DFT results

## Si(111) with one Cl bonded to every outermost Si atom, etch step (*Si)SiCl3 → *SiCl + SiCl2(g) (SiCl2 leaving; once the site has reacted with 2 HCl), lateral cell area of 1.15 nm²
HSE06-D3(BJ)//r2SCAN+rVV10 results
remark: not checked against measurements; includes the strain of a crowded layer
reaction energy to the adsorbed products, before desorption: 0.13 eV

## β-Si3N4(0001) passivated by 6.0 NH2 and 6.0 NH per nm², etch step (*N)2SiF2 + F2(g) → (*N)SiF3 + *NF (F2 breaking the Si-N back bond; once the site has reacted with 1 HF; the site also has a dative bond to *NH2), lateral cell area of 1.50 nm²
RPBE//r2SCAN+rVV10 results
remark: not checked against measurements
ΔE_rxn (separated reactants → product): -2.36 eV